Calculated properties

Within LAK on r²SCAN geometries, an In atom (bonded to 5 O; 2.39 Å from the defect) at an O vacancy (charge 0; the missing O was bonded to 2 In and 2 Ga; nearest metals Ga at 1.7 Å, In at 1.8 Å, In at 2.4 Å, Ga at 2.5 Å and In at 3.3 Å) in a-InGaZnO₄ at a low density of 5.53 g/cm³ (remark: such values missed their lab check, which had only other elements; a learned potential made the glass) is found to have a C_Q (e²qQ/h) of ¹¹⁵In of 302 MHz.